Computed values

Within CCSD(T) with measured sublimation enthalpies and rev-vdW-DF2's formation energy of the solid, the reaction 21 AlH3(N(CH3)3)(g) + 2 RhF6(g) → Rh2Al9(s) + 12 AlF(g) + 21 N(CH3)3(g) + 63/2 H2(g) is found to have a ΔrH(298 K) of -23.38 eV.
Within ωB97M(2) with measured sublimation enthalpies and rev-vdW-DF2's formation energy of the solid, the reaction 5 MoH2Cp2(g) + 3 SiCl4(g) + 28/3 H2(g) → Mo5Si3(s) + 50/3 CH3CCH(g) + 12 HCl(g) (remark: the same calculation in ωB97M-V missed its lab check) is found to have a ΔrH(298 K) of 25.43 eV.